Q: What does DFT-PBEsol give for As<sub>2</sub>HgLi<sub>2</sub>Mg (P-4m2)?
A: The bulk modulus is 50 GPa.

Q: What does rVV10 give for Hf2ZrS2Se2Te2 (C2/m)?
A: The bulk modulus is 30 GPa.

Q: What does PET-MAD-S 1.6 (machine-learned potential) give for Ga<sub>2</sub>GeZr (P4/mmm) (remark: doubtful: it relaxed to a cell whose proportions differ from the given one's by over 8%)?
A: The bulk modulus is 90 GPa.

Q: What does DFT-HSE06 give for HfO<sub>8</sub>Zn<sub>6</sub> (Fm-3m)?
A: The bulk modulus is 151 GPa.

Task: estimate the DFT-HSE06 result for Al<sub>3</sub>CuRu<sub>2</sub> (Cmmm).
Answer: bulk modulus 191 GPa

Task: estimate the PBE0 result for Ba<sub>4</sub>ClHN<sub>2</sub> (R-3m).
Answer: bulk modulus 39 GPa

Q: What does PET-MAD-S 1.6 (machine-learned potential) give for AgHgSc2Au4Si4 (Imm2)?
A: The bulk modulus is 96 GPa.

Task: estimate the PET-OMat-S (machine-learned potential) result for CoV<sub>2</sub> (I4/mcm).
Answer: bulk modulus 203 GPa

Task: estimate the vdW-DF2 result for Pb<sub>2</sub>SSe<sub>2</sub>Sn<sub>2</sub>Te (Cm).
Answer: bulk modulus 25 GPa

Task: estimate the BEEF-vdW result for WFeCoSi (F-43m).
Answer: bulk modulus 244 GPa

Q: What does PET-MAD-S 1.6 (machine-learned potential) give for Al<sub>5</sub>AsN<sub>2</sub>P<sub>2</sub> (I-4m2)?
A: The bulk modulus is 119 GPa.

Q: What does HISS give for Be<sub>2</sub>HgS<sub>2</sub>Se<sub>2</sub>Zn (Cmm2)?
A: The bulk modulus is 78 GPa.

Task: estimate the PET-OMat-S+D3(BJ) (machine-learned potential) result for MgZnGeO4 (Imma).
Answer: bulk modulus 157 GPa

Q: What does DFT-PBEsol give for Mg6TlGaN (F-43m)?
A: The bulk modulus is 54 GPa.

Task: estimate the DFT-PBEsol result for NbRuPd (P63/mmc).
Answer: bulk modulus 252 GPa

Q: What does DFT (LDA) give for Co<sub>2</sub>GeLi (Fm-3m)?
A: The bulk modulus is 193 GPa.

Task: estimate the DFT-PBEsol result for Be<sub>4</sub>OTe<sub>3</sub> (P-43m).
Answer: bulk modulus 78 GPa

Q: What does DFT-PBEsol give for Ba<sub>2</sub>CdO<sub>6</sub>Sb (Fm-3m)?
A: The bulk modulus is 98 GPa.

Task: estimate the MACE-MPA-0 (machine-learned potential) result for Fe<sub>4</sub>PdTi (F-43m).
Answer: bulk modulus 161 GPa

Q: What does DFT-PBEsol give for Br<sub>3</sub>CdCl<sub>3</sub>KSb (P1)?
A: The bulk modulus is 13 GPa.

Q: What does Stillinger-Weber (force field) give for Cd<sub>5</sub>Se<sub>4</sub>Te<sub>4</sub>Zn<sub>3</sub> (R3m)?
A: The bulk modulus is 51 GPa.

Task: estimate the DFT-PBEsol result for NiCuGe (Amm2).
Answer: bulk modulus 140 GPa

Q: What does DFT-PBEsol give for LiNaPbSe<sub>4</sub>Zn (Pc)?
A: The bulk modulus is 30 GPa.

Q: What does DFT-PBEsol give for Cu<sub>6</sub>IrSc (Fm-3m)?
A: The bulk modulus is 170 GPa.